We ran PET-MAD-S 1.6 (machine-learned potential) on ordered Ba0.5Sr0.5ScF5 (C2, #5) and found that its bulk modulus is 56 GPa.
When Fe3Pt2Pd5 (P4/mmm, #123) is calculated with optPBE-vdW, the mean atomic volume is 14.7 A^3/atom.
We ran PBEsol+D3 on Na3Cu3P2S8 (P1, #1) and found that its average electron effective mass is 0.31 mₑ.
When Ba2CoSeO6 (Fm-3m, #225) is calculated with r2SCAN, the total magnetic moment per atom is 0.30 μ_B/atom.